HfTiRu2 (Fm-3m)
functional: r2SCAN
incompressibility: 217 GPa

monoclinic AgGeSiP3 (Cm), (010) face
functional: r2SCAN
remark: on (010), next to Ge and P
dissociative chemisorption energy of H2 with fragments on neighbouring sites at the r²SCAN level: -1.14 eV

4H-SiC (P6_3mc), start: r²SCAN
functional: GW (G0W0@r2SCAN)
calculated electronic band gap: 3.48 eV
experiment: band gap 3.2 eV (4H, indirect)

TaNiGe (Pnma), (112) surface, no spin
functional: r2SCAN
electron work function: 4.76 eV

orthorhombic HgIn4Se3 (Pmn2_1), (210) face
functional: r2SCAN+rVV10
surface energy per unit area: 0.36 J m⁻²

rhombohedral CaSnF6 (R-3)
functional: HSE06
calculated electronic band gap: 8.10 eV

ScNbNi2Sn2 (R3m)
functional: HSE06
calculated smallest direct gap: 1.35 eV
calculated E_gap with SO coupling: 0.59 eV

tetragonal Ti2NbTl (P4/mmm)
functional: r2SCAN
formation energy per atom: -0.06 eV atom⁻¹

monoclinic Ni3RhGe4 (Pm), (11-1) face, NSP calculation
functional: r2SCAN
surface energy per unit area: 1.49 J m⁻²

cubic LiThCu4 (F-43m)
functional: r2SCAN
incompressibility: 102 GPa

cubic LiSr4B3N6 (Im-3m)
functional: HSEsol
calculated smallest direct gap: 4.19 eV
ρ_calc: 3.92 g cm⁻³
energy above the convex hull of competing phases: -40 meV per atom
experiment: density 3.797 g/cm³ (cubic, X-ray density)

triclinic TlAg23S8F8 (P1), (01-1) face
functional: r2SCAN
remark: perhaps lowered by a distortion
surface energy per unit area: 0.31 J m⁻²

Zn8WTe7O32 (C2)
functional: r2SCANh
formation energy per atom: -1.36 eV atom⁻¹

Bi2AsS2 (C2/m)
functional: r2SCAN+rVV10
ρ_calc: 7.19 g cm⁻³
energy above the convex hull of competing phases: 15 meV per atom
atomisation energy per atom: 3.16 eV atom⁻¹

orthorhombic NaRhBi (Pnma)
functional: r2SCAN
V/N: 22.2 Å3/atom

cubic ordered Mg0.25Hg0.75Se (P-43m)
functional: the study of doping limits (r2SCAN+rVV10, against HSE06's band edges)
n-type dopability limit below the conduction-band minimum (CBM): -0.57 eV
p-type doping limit above the VBM: 0.08 eV
doping limit (lesser of n-type and p-type): -0.57 eV

2H-MoS2
functional: G0W0@r2SCAN
calculated Eg^G₀W₀: 1.40 eV

orthorhombic La2NiPt (Amm2)
functional: r2SCAN
magnetic moment: 0.00 μB/atom

orthorhombic HfP2 (Pnma)
functional: r2SCAN
ρ_calc: 8.11 g cm⁻³
energy above the convex hull of competing phases: 6 meV per atom
atomisation energy per atom: 5.39 eV atom⁻¹
electronic density of states at the Fermi level N(EF): 0.11 per eV per atom
experiment: density 8.165 g/cm³ (X-ray)

ZnSc2O4 (Fd-3m)
functional: py-sc-fermi, on r2SCAN's energies with HSE06's band edges
remark: or more
EF − E_VBM (T = 700 K): 1.79 eV

tetragonal Fe3B (I-4)
functional: r2SCAN
maximum local magnetic moment: 2.65 μ_B
μ_0M_s: 2.16 T
spin polarization ratio at the Fermi energy (absolute value): 33 %
energy gain of the FM state over the most stable alternative spin configuration: 126 meV per magnetic atom
experiment: saturation magnetisation 1.61 T (tetragonal, 298 K)

monoclinic Ca3La4O9 (Cc), (20-3) face
functional: r2SCAN
surface energy per unit area: 1.02 J m⁻²

orthorhombic AcCuIn4 (Cmcm)
functional: r2SCAN
formation energy per atom: -0.39 eV atom⁻¹

CaMg15Cd8Te8Se16 (P1)
functional: HSEsol
V/N: 28.9 Å3/atom

In5As3Se3 (Cm), (010) surface
functional: r2SCAN+rVV10
ionization potential: 5.76 eV

rhombohedral ScHf4N5 (R-3m), S interstitial
functional: r2SCAN
remark: with one N atom pushed out of its site
excess volume of the cell with one added S atom over the pristine cell: 23.4 Å3

Er3Au4Al4 (Immm)
functional: r2SCAN
energy cost of the most favourable interchange of two atoms of different species: 1.08 eV

rhombohedral PtGe64 (R-3m), isolated In solute atom
functional: r2SCAN
solution enthalpy ΔH_sol of indium: 0.20 eV
enthalpy of solution of In at saturation: 0.60 eV
relaxation volume of the In solute: 10.5 Å3

Zn2VN3 (Cmc21)
functional: an optimally tuned hybrid (PBE-based)
tuned fraction of short-range exact exchange: 14.6 %
spread Ω of the Wannier function used in the optimal tuning: 1.72 Å²

PdGa3(NO2)4(NO3)16 (C2), (010) surface
functional: r2SCAN+rVV10
remark: perhaps lowered by a distortion
surface energy per unit area: 0.19 J m⁻²

orthorhombic ErNiAl4 (Cmcm)
functional: r2SCAN
spin polarization of the current (negative for minority spin): 0.00 %
minimum plasma energy ħω_p over all directions: 2.85 eV
largest principal value of the plasma frequency tensor: 5.28 eV
resistivity–MFP product: 16.5 10⁻¹⁶ Ω m²
ρ × λ (best axis): 12.1 10⁻¹⁶ Ω m²
resistivity–mean free path product along the least favorable axis: 34.7 10⁻¹⁶ Ω m²

tetragonal Ga2GeTe (I-42d)
functional: rev-vdW-DF2
formation energy per atom: -0.18 eV atom⁻¹